Calculated properties

Si(111), with one H on each top Si atom, etch step (*Si)3Si• + NF3(g) → (*Si)3SiF + NF2(g) (the dangling bond taking F from NF3), 1.15 nm² cell
functional: transition-state theory on rev-vdW-DF2//r2SCAN+rVV10
remark: r2SCAN+rVV10 missed its lab check on barriers; semilocal DFT tends to lower or remove radicals' barriers
log10 of the elementary-step rate per free surface site in s⁻¹ from the gas at p = 1 Torr and T = 25 °C: 4.2
log10 of the elementary-step rate per free surface site in s⁻¹ from the gas at p = 1 Torr and T = 250 °C: 3.7
log10 of the elementary-step rate per free surface site in s⁻¹ from the gas at p = 1 Torr and T = 600 °C: 3.7

α-cristobalite SiO2(101) surface with 4.9 single silanols/nm², etch step (*O)3Si(OCH3) + H2O(g) → (*O)2Si(OCH3)(OH) + *OH (H2O breaking the Si-O back bond), computational cell spanning 1.63 nm² in the surface plane
functional: transition-state theory on rev-vdW-DF2//r2SCAN+rVV10
remark: r2SCAN+rVV10 missed its lab check on barriers
log10 of the elementary-step rate per free surface site in s⁻¹ from the gas at p = 1 Torr and T = 25 °C: -16.5
log10 of the elementary-step rate per free surface site in s⁻¹ from the gas at p = 1 Torr and T = 250 °C: -8.7
log10 of the elementary-step rate per free surface site in s⁻¹ from the gas at p = 1 Torr and T = 600 °C: -4.4
log10 k (k in s⁻¹, reaction from the adsorbed state, 25 °C): -15.8
log10 k (k in s⁻¹, reaction from the adsorbed state, 250 °C): -3.7
log10 k (k in s⁻¹, reaction from the adsorbed state, 600 °C): 2.7